Simulation summary

- a-InGaZnO₄ (low density, 5.24 g/cc), O atom (neighbours Ga at 1.83 Å (which has 4 O), In at 2.18 Å (5 O), In at 2.19 Å (5 O); 2.42 Å from the defect) at interstitial H (charge 0; as H on metal; nearest metals In at 2.3 Å, Ga at 3.1 Å, In at 3.1 Å, Zn at 3.2 Å and In at 3.2 Å): DFT (r2SCAN) (remark: a learned potential made the glass; this form is never the stable one in HSE06) ¹⁷O isotropic hyperfine coupling constant -24.9 MHz, principal ¹⁷O hyperfine coupling constant of smallest magnitude -7.9 MHz, principal ¹⁷O hyperfine coupling constant of intermediate magnitude -8.1 MHz, principal ¹⁷O HFCC (largest in magnitude) -58.5 MHz